Formula & Symmetry & System & Functional & Remark & Result & experiment \\
\hline
t-ZrO2 & - & uniaxial ε_[001] = +3%, ε_⊥ = 0 & HSE06@PBE & - & calculated band gap 6.17 eV & unstrained ZrO2 (tetragonal, P42/nmc): band gap 5.8 eV \\
Li2CuNbO4 (lithium copper niobium oxide) & P-6m2, #187 & - & MACE-MPA-0 (machine-learned potential) & without LO-TO splitting & highest zone-center phonon 670 cm⁻¹ & - \\